{"formula": "a-InGaZnO4 obtained at a quenching rate of 3 K ps⁻¹", "case": "Ga atom (bonded to 5 O; 3.47 Å from the defect) at an O vacancy holding two H (charge +2; as one H on metal and a hydroxyl; the missing O was bonded to 2 In, 1 Ga and 1 Zn; nearest metals Ga at 1.9 Å, Zn at 2.1 Å, In at 2.3 Å, In at 2.5 Å and Zn at 3.3 Å)", "xc": "LAK on r²SCAN geometries", "remark": "such values missed their lab check; a learned potential made the glass", "C_Q(⁷¹Ga) [MHz]": 13.0}